{"formula": "missing O atom near the interface of noncrystalline Al2O3 with the β-Ga2O3(-201) surface", "case": "3.1 Å into the amorphous Al2O3 from interface 1, total charge 0, reaction: the O vacancy + H2 → 2 H on its cations", "xc": "HSE06", "remark": "one path at one site in one model; not checked against measurements", "final-state energy on the reaction path, measured from the unreacted neutral site and isolated H2 [eV]": -0.76}
{"formula": "an O vacancy near the interface of amorphous HfO2 on amorphous InGa3Zn2O8", "case": "5.5 Å into the amorphous HfO2 from interface 2, total charge 0, reaction: the O vacancy + H2 → 2 H on its cations", "xc": "HISS", "remark": "one path at one site in one model; the H2 is bound to the site; may include a change elsewhere in the stack; not checked against measurements", "final-state energy on the reaction path, measured from the unreacted neutral site and isolated H2 [eV]": -1.66}
{"formula": "O vacancy near the interface of amorphous Al2O3 on the (001) surface of bixbyite In2O3", "case": "2.4 Å into the bixbyite In2O3 from interface 1, total charge 0, reaction: the O vacancy + H2 → 2 H on its cations", "xc": "HISS", "remark": "one path at one site in one model; the products have a lower arrangement; not checked against measurements", "final-state energy on the reaction path, measured from the unreacted neutral site and isolated H2 [eV]": 0.23}
{"formula": "near-interface oxygen vacancy in a-Al2O3/a-InGa3Zn2O8", "case": "1.9 Å into the amorphous Al2O3 from interface 2, total charge 0, reaction: the O vacancy + H2 → 2 H on its cations", "xc": "HSE06", "remark": "one path at one site in one model; not checked against measurements", "final-state energy on the reaction path, measured from the unreacted neutral site and isolated H2 [eV]": -0.03}
{"formula": "an O vacancy near the interface of amorphous HfO2 on amorphous In3GaZn2O8", "case": "2.0 Å into the amorphous In3GaZn2O8 from interface 2, total charge 0, reaction: the O vacancy + H2 → 2 H on its cations", "xc": "r2SCAN", "remark": "one path at one site in one model; not checked against measurements", "final-state energy on the reaction path, measured from the unreacted neutral site and isolated H2 [eV]": 0.60}
{"formula": "near-interface oxygen vacancy in a-HfO2/a-Al2O3", "case": "5.5 Å into the amorphous HfO2 from interface 1, total charge 0, reaction: the O vacancy + H2 → 2 H on its cations", "xc": "r2SCAN", "remark": "one path at one site in one model; may include a change elsewhere in the stack; not checked against measurements", "final-state energy on the reaction path, measured from the unreacted neutral site and isolated H2 [eV]": -1.43}
{"formula": "regular Si-O bond near the a-SiO2/a-InGaZnO4 interface", "case": "0.1 Å into the amorphous InGaZnO4 from interface 2, total charge 0, reaction: Si-O + H2 → Si-H + H-O", "xc": "HISS", "remark": "one path at one site in one model; an end point may not be fully relaxed; the path dips below its end; the products have a lower arrangement; not checked against measurements", "final-state energy on the reaction path, measured from the unreacted neutral site and isolated H2 [eV]": 1.58}
{"formula": "a regular Ga-O bond near the interface of amorphous Al2O3 on amorphous InGaZn4O7", "case": "0.3 Å into the amorphous InGaZn4O7 from interface 1, total charge 0, reaction: Ga-O + H2 → Ga-H + H-O", "xc": "HSE06", "remark": "one path at one site in one model; an end point may not be fully relaxed; the products have a lower arrangement; not checked against measurements", "final-state energy on the reaction path, measured from the unreacted neutral site and isolated H2 [eV]": 1.83}
{"formula": "an O vacancy near the interface of amorphous HfO2 on amorphous InGaZn4O7", "case": "0.6 Å into the amorphous InGaZn4O7 from interface 1, total charge 0, reaction: the O vacancy + H2 → 2 H on its cations", "xc": "HSE06", "remark": "one path at one site in one model; the H2 is bound to the site; the products have a lower arrangement; not checked against measurements", "final-state energy on the reaction path, measured from the unreacted neutral site and isolated H2 [eV]": -0.03}
{"formula": "an O vacancy near the interface of amorphous HfO2 on amorphous In2O3", "case": "6.5 Å into the amorphous In2O3 from interface 1, total charge 0, reaction: the O vacancy + H2 → 2 H on its cations", "xc": "r2SCAN", "remark": "one path at one site in one model; not checked against measurements", "final-state energy on the reaction path, measured from the unreacted neutral site and isolated H2 [eV]": 0.47}